amorphous InGaZnO4 of low density (5.53 g/cm³), Zn atom (bonded to 4 O; 3.87 Å from the defect) at an O vacancy holding two H (charge +2; as one H on metal and a hydroxyl; the missing O was bonded to 4 In; nearest metals In at 2.3 Å, In at 2.3 Å, In at 2.3 Å, In at 2.6 Å and Ga at 3.6 Å) / r²SCAN (remark: such values missed their lab check; a learned potential made the glass) / quadrupole coupling C_Q of ⁶⁷Zn: -21.9 MHz / field-gradient asymmetry η: 0.61
gas-phase reaction SiMe3(NHiPr) → SiMe3(NH2) + propene / PBE0-D3(BJ) / magnitude of the transition state's imaginary frequency: 788 cm-1 / C-H distance in the transition state (breaking bond): 1.777 Å / N-C distance in the transition state (breaking bond): 1.583 Å / N-H distance in the transition state (forming bond): 1.116 Å
monoclinic HfO2 in P21/c, N on O's site next to a vacancy of O, charge -1, on the O site with 4 Hf at 2.14 to 2.25 Å, atom: Hf with 5 O at 2.06 to 2.23 Å and 1 N at 2.14 Å, 2.1 Å from the defect / PBEsol ΔSCF on r²SCAN geometries (remark: such values missed their lab check, which had only other elements; the frozen core may make Hf's shifts 10 to 20% too large) / core-level Hf 4f binding-energy shift (relative to the perfect crystal): -1.03 eV
gaseous Mo(N(CH3)2)4, 10 Pa mixed with 100 Pa of N2 / unimolecular rate theory on ωB97M-V//PBE0-D3(BJ) (remark: this method missed its lab check on main-group rates) / log10 of an upper bound on the total one-step unimolecular decomposition rate in s⁻¹ (100 °C): -5.4 / log10 of an upper bound on the total one-step unimolecular decomposition rate in s⁻¹ (200 °C): -1.0 / log10 of an upper bound on the total one-step unimolecular decomposition rate in s⁻¹ (300 °C): 2.5 / log10 of an upper bound on the total one-step unimolecular decomposition rate in s⁻¹ (400 °C): 5.1 / temperature at which an upper bound on the total one-step unimolecular decomposition rate reaches 0.01 s⁻¹: 175 °C
Ge(111), with one H on each top Ge atom, etch step (*Ge)3GeF + H2O(g) → (*Ge)2GeF(OH) + *GeH (H2O breaking the Ge-Ge back bond), 1.25 nm² cell / HSE06-D3(BJ)//r²SCAN+rVV10 with a ωB97M-V cluster correction (remark: not checked against measurements) / adsorption energy before reaction (negative if bound): -0.30 eV / reaction energy (from the separated reactants to the product): 0.59 eV
pristine α-Al2O3(0001), reaction HfCl4 → HfCl3* + Cl* (dissociative adsorption), 1.37 nm² surface cell / ωB97M-V//r²SCAN+rVV10 (remark: r2SCAN+rVV10 missed its lab check on barriers) / activation barrier (from the adsorbed state): 0.38 eV / transition-state energy (relative to the separated reactants): -4.10 eV / reverse barrier: 0.09 eV
isolated neutral C–Se diatomic system, lowest state found, referenced to the free atoms / scalar-relativistic LDA (remark: not checked against measurements) / interaction energy (0.125 Å apart): 9680.1 eV / interaction energy (0.15 Å apart): 6972.3 eV / interaction energy (0.2 Å apart): 3975.4 eV / interaction energy (0.25 Å apart): 2512.7 eV / interaction energy (0.3 Å apart): 1713.0 eV / interaction energy (0.35 Å apart): 1196.5 eV
dissociative electron capture by gaseous Si(O)H to give SiH + O⁻ / r²SCAN-D4//ωB97X-D3(BJ) (remark: not checked against measurements) / thermochemical threshold energy at 0 K: 4.74 eV
wurtzite GaN with Lu on 8.33% of the cation sites, stress-free, one quasi-random Ga44Lu4N48 cell, single domain / HSE (remark: not checked against measurements) / piezoelectric constant e33: 1.02 C/m² / piezoelectric constant e31: -0.46 C/m² / piezoelectric constant e15: -0.28 C/m² / piezoelectric constant e31,f of a clamped film: -0.79 C/m²
cubic La2O3 in Ia-3, no. 206, point defect Bi_La, site 8a, first shell 6 × O at 2.45 Å on average, μi = μi(elemental) / rev-vdW-DF2 with HSE06 band edges (remark: not checked against measurements) / formation energy with Fermi level in mid gap: 5.70 eV / most stable charge with Fermi level in mid gap: 0.00 e
clean Si(001)-(2×1) under +3.0% biaxial strain, reaction SiHCl3(g) → SiHCl2* + Cl* (dissociative adsorption; the two halves go to the two atoms of one dimer) at whichever two nearby dimer atoms give the lowest path (bare Si and bare Si), 2.51 nm² surface cell / rev-vdW-DF2//r²SCAN+rVV10 (remark: r2SCAN+rVV10 missed its lab check on barriers; a barrierless path may exist) / activation barrier (from the adsorbed state): 0.13 eV / transition-state energy (relative to the separated reactants): -0.25 eV / reverse barrier: 2.08 eV / overall barrier (largest rise from any state to a later one): 0.13 eV
4H-SiC(0001):H (1 H per top Si), band of the Si-H stretch of SiH bonded to three C (5 modes per cell) at the reacting site before the step Si-H* + HfCl4 → Si-HfCl3* + HCl, cell area 1.0 nm² / r²SCAN+rVV10 / harmonic wavenumber (intensity-weighted mean): 2189 cm-1 / anharmonic wavenumber (Morse estimate): 2113 cm-1 / harmonic wavenumber with D in place of H: 1575 cm-1
bare (100) face of TiN, reaction MoCl5 → MoCl4* + Cl* at a full inhibitor layer of butylamine (bound by BuNH2 → C4H10N* + ½ H2; 5.6 per nm²), 1.78 nm² supercell, gas pressure 10 Pa / transition-state theory on rev-vdW-DF2//r²SCAN+rVV10 (remark: not checked against measurements; a product has no bond to the surface, and might desorb; from a constrained structure, not a true saddle; the adsorbed precursor is ionized, so this holds only at about one per cell; the product can fall back, so it assumes a further step that takes 1 s; with estimated vibrations) / log10 of the net rate per site in s⁻¹, ignoring competing reactions (250 °C): -2.6 / log10 of the net rate per site in s⁻¹, ignoring competing reactions (400 °C): -5.4 / log10 of the net rate per site in s⁻¹, ignoring competing reactions (550 °C): -7.1
rutile SnO2, point defect P_O / r²SCAN with HSE06 band edges (remark: a further charge may be stable; this method missed its lab check) / lowest stable charge: 0.00 e
interstitial N in the subsurface of Al/Sc-terminated Al3Sc(111), N coverage 4.6 atoms/nm² (4 per cell), most weakly bound atom at its most stable site 2.15–4.3 Å below the surface, the rest staying adsorbed / BEEF-vdW on rescaled rev-vdW-DF2 geometries (remark: the same calculation in rev-vdW-DF2 missed its lab check on pure metals) / energy relative to N on the surface: 0.65 eV
SiMe2(NMe2)2 adsorbed on β-Si3N4(0001) with 6.0 OH and 6.0 NH per nm², molecularly adsorbed at 0.67 per nm² / r²SCAN+rVV10 (remark: not checked against measurements; the surface is metastable, as it has a lower form) / adsorption energy (negative if bound): -0.99 eV
non-crystalline In–Ga–Zn oxide with [In]:[Ga]:[Zn] = 5:1:3, In atom (bonded to 5 O; 3.70 Å from the defect) at an O vacancy (charge +2; the missing O was bonded to 3 In; nearest metals In at 2.1 Å, In at 2.4 Å, In at 2.5 Å, Ga at 3.1 Å and Zn at 3.5 Å) / LAK on r²SCAN geometries (remark: such values missed their lab check, which had only other elements; a learned potential made the glass) / quadrupole coupling C_Q of ¹¹⁵In: 84 MHz
gas-phase reaction GaMe2Ph → GaMe2 + Ph / ωB97M-V//PBE0-D3(BJ) (remark: not checked against measurements) / bond dissociation enthalpy at 298 K: 365.8 kJ/mol / Gibbs energy of reaction at 298 K and 1 bar: 313 kJ/mol / Gibbs energy of reaction at 500 K and 1 bar: 275 kJ/mol / Gibbs energy of reaction at 700 K and 1 bar: 237 kJ/mol
low quartz (SiO2), point defect Hg_Si, spin magnetic moments of 0 and 1 μB in charge states 0 and -1, respectively, metastable in charge state 0 / HISS (remark: a lower electronic state was found; one vibration describes it poorly; such barriers missed their lab check, and real ones can be far lower) / classical capture barrier from the configuration-coordinate curves (hole capture at charge -1): 1.25 eV / Marcus capture barrier (hole capture at charge -1): 0.37 eV
interstitial Li in amorphous SiOCN containing 11% H, q = +1, mean over supercells / HSE06 on r²SCAN geometries (remark: not checked against measurements; the glass is a bond-switching model) / barrier to migrate 10 Å from its lowest site: 0.87 eV
porous methylated silica glass (SiCOH) containing two CH3 groups per three Si (modeled by Si27C18O45H54), one He atom, guest stationary in the most stable position of one cell, its centre 2.83 Å from the nearest atom of the empty glass, nearest guest–host pair He–H at 2.83 Å / r²SCAN+rVV10 (remark: the glass is a bond-switching model) / harmonic wavenumber of the guest with the glass held still (highest mode): 120 cm-1 / harmonic wavenumber of the guest with the glass held still (2nd highest mode): 100 cm-1 / harmonic wavenumber of the guest with the glass held still (3rd highest mode): 60 cm-1
asymmetric 27.8° grain boundary (2 -8 7)/(-10 4 1) (Σ13) in bcc W / r²SCAN + Landauer transport (remark: this method missed its lab check) / specific resistance: 1.50 fΩ m² / mean electron reflection probability (incident from the (2 -8 7) grain): 54.6 % / mean electron reflection probability (incident from the (-10 4 1) grain): 56.6 % / Landauer conductance per area: 0.3699 ×10¹⁵ S/m²
isolated neutral Cl–As diatomic system, lowest-energy state found, zero impact parameter, as a function of c.m. collision energy / scalar-relativistic PBE0 (remark: not checked against measurements) / distance of closest approach (at 1000 eV): 0.516 Å / distance of closest approach (at 3000 eV): 0.3421 Å
wurtzite GaN doped with 29.2% Sc on the cation sites, σ = 0, single SQS configuration, Ga34Sc14N48 / r²SCAN+rVV10 (remark: the same calculation in HSE06 missed its lab check) / theoretical band gap (counting any defect levels): 2.92 eV